Computed values

Crystal & Symmetry & Theory & Result \\
\hline
Cu2NiAl3 & P4/mmm & optPBE-vdW & elastic stiffness constant C33 144.5 GPa; elastic stiffness constant C44 91.56 GPa; Hill-averaged Poisson ratio 0.369; longitudinal wave velocity of the polycrystalline aggregate 5.457 km s⁻¹; polycrystalline transverse sound velocity 2.483 km s⁻¹; θ_D from elastic constants 354.3 K \\
LuAgO2 & P63/mmc & BEEF-vdW & elastic stiffness constant C33 253.9 GPa; elastic stiffness constant C44 10.30 GPa; Hill-averaged Poisson ratio 0.361 \\